Computed values

tetragonal PbPt6U (P4/mmm, no. 123) / r2SCAN / density: 19.02 g/cm³ / energy above the convex hull of competing phases: 65 meV atom⁻¹ / cohesive energy: 5.78 eV atom⁻¹ / N(EF): 0.32 per eV per atom
rhombohedral Zr12MgCaO26 (R-3, no. 148) / r2SCAN+rVV10 / density: 5.66 g/cm³ / energy above the convex hull of competing phases: 47 meV atom⁻¹ / cohesive energy: 7.44 eV atom⁻¹